Computed values

Q: What does r2SCAN+rVV10 give for rhombohedral RbLuSe2(0001) covered by hexagonal CrSb(0001) (remark: this method failed a lab check: work of separation)?
A: The work of separation (WoS) is 0.43 J m⁻².

Task: estimate the r2SCAN+rVV10 result for tetragonal Ta2Ni(211) covered by cubic NiSi2(111).
Answer: work of separation (WoS) 4.09 J m⁻², shortest distance across the interface 2.12 Å and Φ(NiSi2) − Φ(Ta2Ni) 0.17 eV